Compound  Space group  System  Theory  Result
MoFe2Pt3  P4/mmm  -  DFT-r2SCAN  cell parameter a 2.724 Å; unit cell dimension c 11.57 Å; D_calc 15.33 g/cm^3; mean NN distance 2.702 Å; minimum nearest-neighbour distance 2.682 Å
CoCuIn2  P6/mmm  Pb atom occupying an In lattice site (next to 6 Cu), substituted fraction x = 1/18  DFT-r2SCAN  cell parameter a 5.262 Å; unit cell dimension c 9.048 Å; ⟨dNN⟩ (dopant site, 6-fold coordination) 2.674 Å; relative variation of the volume per atom 0.782 %